Simulation summary

Formula  Space group  System  Theory  Remark  Result
chalcopyrite SnMgP2  -  Sb_Sn, at the defect's most favorable μ limit  r2SCAN with HSE06 band edges  -  formation energy with Fermi level in mid gap 1.01 eV
(111)-oriented Li3KGeO4 surface  P-1, No. 2  outermost layer 2 Li, subsurface Li, from the bulk band edges  HSE06 hybrid DFT  -  ionization potential 5.59 eV
(10-10)-oriented iron(III) selenite surface  P6_3/m, No. 176  outermost layer O, subsurface Se and 2 O  r2SCAN+U  -  calculated gap at face 2.00 eV
(11-20)-oriented lanthanum indium oxide surface  P6_3cm, No. 185  outermost layer InO2, subsurface La2O2, from the bulk band edges  HSE06 hybrid DFT  -  electron affinity 2.88 eV
elemental silicon  -  Ge_Si-Ni_i complex  HSE06 hybrid DFT  Ge_Si–Ni_i(0) is lower with its parts further apart  binding energy (positive if they attract) (Fermi level at mid-gap) -0.10 eV; binding energy (positive if they attract) (Fermi level at the conduction band's bottom) -0.10 eV; binding energy (positive if they attract) (between neutral defects) -0.10 eV
aluminium nitride  -  Y_Al-Zr_Al complex  HSE06 hybrid DFT  -  transition level above valence band (+1/0) 4.35 eV; transition level below conduction band (+1/0) 1.25 eV; transition level above valence band (0/-1) 4.95 eV; transition level below conduction band (0/-1) 0.65 eV
ordered Mg0.125Zn0.875Se  F-43m, No. 216  -  r2SCAN meta-GGA  -  formation energy -0.92 eV per atom
wolframite-type indium orthovanadate  -  neutral Va_In, In-rich  r2SCAN meta-GGA  -  formation energy 7.26 eV
zinc-blende ZnS  -  Cl_S-H_i complex  HSE06 hybrid DFT  -  metastable transition level above valence band (+1/0) 0.77 eV; metastable transition level below conduction band (+1/0) 2.60 eV
Pd2Mg5  P6_3/mmc, No. 194  dilute Zr solute  r2SCAN meta-GGA  it replaces Mg; with a chemical potential of -0.11 eV for the replaced atom  heat of solution from its element 0.32 eV
BT2  C2, No. 5  neutral Va_O, 4c site (0.04, 0.02, 0.71), under O-rich conditions  r2SCAN meta-GGA  -  formation energy 4.56 eV
AlZnSbTe  R3m, No. 160  O_Sb  r2SCAN+rVV10 with HSE06 band edges  -  emission width at 300 K (hole capture at charge 0) 0.20 eV